DFT results

the CH2CNC adsorbate on Ni(111) was studied in optB88-vdW//rev-vdW-DF2 (remark: the same calculation in rev-vdW-DF2 missed its lab check), where its E_f [CH4(g)/NH3(g)/H2(g) reference] equals 4.75 eV.

(cyclopentadienyl)tris(dimethylamido)hafnium adsorbed on a full inhibitor layer of pyrrole (bound by pyrrole → C4H4N* + ½ H2; 4.7 per nm²) on clean (110) surface of tungsten (1.48 nm² cell) was studied in optB88-vdW//r2SCAN+rVV10 (remark: not checked against measurements), where its molecular ΔE_ads (negative for binding) equals -1.26 eV.

the gas-phase reaction NH3 + cyclo[OSiH2OSiH2] → NH2SiH2OSiH2OH (second reactant: a molecular model of a siloxane ring of two Si; surface modeled: silica) was studied in CCSD(T)//ωB97X-D3(BJ) (remark: not checked against measurements), where its molar reaction enthalpy Δ_rH at T = 298 K equals -83.2 kJ/mol.

A Be substitutional on Si in zinc blende silicon carbide (charge -1, 1 unpaired electron) was studied in GGA-PBEsol (remark: its small supercell probably lowers the symmetry; from a small supercell, whose images affect the defect strongly; sensitive to a small gap between the defect's levels), where its Be–C stretching force constant for the nearest C atom equals 4.5 eV/Å², its k_stretch(Be–C) for the 2nd–3rd closest C atoms to Be equals 3.0 eV/Å² and its bond-stretching force constant k between Be and its 4th closest C atom equals -0.9 eV/Å².

Within rev-vdW-DF2, cyclo[CH(CH2CH3)CH2CH2CH2CH2]* on Al/Ni-terminated NiAl(110) is found to have a ΔZPE of adsorption of -0.02 eV, a q_ads (Bader) of -0.10 e, a work function change upon adsorption at one adsorbate per 0.94 nm² of -0.29 eV and an upper end of the adsorbate's harmonic vibrational spectrum of 3002 cm^-1.

Within ωB97M-V//ωB97X-D3(BJ), gaseous CH3C≡CH (name: propyne) is found to have a positive-ion energy change on relaxing from the neutral's geometry of -0.16 eV.

the third intermediate in the aqueous cleavage of the Si-N bond of SiF3-NHSiH3 (a cluster model of silicon nitride) by water (helped by H3PO4) (3 further explicit waters, etchant at 1 mol/L, associative path; at this point: adduct) was studied in ωB97M-V/SMD//B3LYP-D4, where its Wiberg bond order (WBO) of the silicon–nitrogen bond to the leaving group equals 0.46, its IAO atomic charge at the Si centre equals 1.95 e and its IAO partial charge of the leaving nitrogen atom equals -0.94 e.

Y_Hf–V_O complex at the 180° (010) domain wall in orthorhombic Pca2_1 Hf0.5Zr0.5O2 (with the tetragonal pattern kept and the polar layers in register, cations ordered in planes that alternate along c, charge +1, defect at (0, 0, 0) and (0.25, -0.25, 0.25) of the non-polar parent's cell, 3-fold O site, one defect per 53 Å² of wall) was studied in r2SCAN+rVV10, where its shortest bond distance around Y at the energetically preferred domain-wall site equals 2.14 Å, its Bader atomic charge of Y in the minimum-energy configuration at the domain wall equals 2.24 e, its minimum Y bond length in the lower-energy domain equals 2.12 Å and its Bader charge of Y in its preferred domain equals 2.22 e.

SiH3SiH2SiH2 adsorbed on Si-terminated C54-TiSi2(111) precovered with 10.3 Cl per nm² (1.36 nm² cell) was studied in rev-vdW-DF2 (remark: the surface itself rearranges; the layer rearranges into a lower form than its reference; the layer has a lower arrangement that the search missed; may include a further rebuilding of the surface), where its shortest Si(adsorbate)–Si(surface) bond length equals 2.35 Å, its d(Si_ads–Ti_surf), shortest equals 3.10 Å, its d(H_ads–Ti_surf), shortest equals 1.92 Å, its maximum Si-H bond length within the adsorbate equals 1.57 Å and its intramolecular Si–Si bond length of the adsorbed species equals 2.36 Å.

A Ge substitutional on Si next to a C substitutional on Si in quartz (silica) in No. 154 (charge +1, C1 symmetry, local vibrational mode: the highest of 2) was studied in RPBE at r2SCAN's lattice (remark: its lab check passed, but had no case like this), where its harm. freq. equals 1466 cm^-1.

one Ca atom on free-standing graphene with a divacancy whose 4 rim atoms are replaced by O was studied in HSE06+rVV10 on r2SCAN+rVV10 geometries (remark: not checked against measurements), where its activation energy for penetration of the sheet from the site where it lands equals 1.81 eV.

Within r²SCAN, a K substitutional on Ga in wurtzite gallium nitride in No. 186 (charge -2) is found to have a K displacement from the ideal lattice site of 0.12 Å.